Formula, Space group, Theory, Formation energy [eV/atom]
Gd15TiSi8O40, #1, r²SCAN, -3.53
SrMgO2, #62, r²SCAN, -2.87
CoIr2, #164, r²SCAN, 0.04
AlMo7Si15PO48, #1, r²SCAN+U, -2.67
Pt4SnSb3, #194, r²SCAN, -0.47
WSi3, Cmcm, r²SCAN, 0.07
Ta4Ga2C, #55, r²SCAN, -0.38
Lu7MgW4O24, #1, r²SCAN+U, -3.14
W3TcC4, #187, r²SCAN, -0.12
NbBe3, #166, r²SCAN+rVV10, -0.26
Ag3TaO4, #217, r²SCAN, -1.37
Au2Al3Bi, #166, r²SCAN, -0.35
Ba2Pd, P-3m1, r²SCAN+rVV10, -0.41
Ba2Ca2MgSi2N6, #15, r²SCAN, -1.22
TiNbSnB3, P-6m2, r²SCAN, -0.72
Zn4Be6Ge3Si7N20, #6, HSE06, -0.90